O vacancy near the interface of HfO2/SiO2 on Si(001) (model 2), 0.5 Å into the amorphous SiO2 from interface 1, the upper (001) face of Si against SiO2, total charge 0, reaction: Si-Si + H2O → Si-OH + H-Si
functional: HISS
remark: one path at one site in one model; the bonds that change differ from those named; not checked against measurements
initial-state energy, E_IS, with the lone neutral site and H2O in the gas phase as the energy zero: -0.27 eV
energy of the transition state with respect to the neutral site plus free H2O: 2.46 eV
E_FS − E(site⁰) − E(H2O, gas): -0.21 eV